* freestanding Hf0.5Zr0.5O2 membrane with (100) faces and 6 cation layers, derived from the antipolar orthorhombic Pbca polymorph, indexed on a 10.0 × 5.2 × 5.1 Å cell, Hf and Zr in alternate planes, with 1 × (O added as a peroxide) on each face per 27 Å² cell: LDA on r²SCAN+rVV10 geometries (remark: not checked against measurements; the bare film is only metastable) peroxide formation energy per added O, referenced to the clean slab and O2 (negative = exothermic) -0.025 eV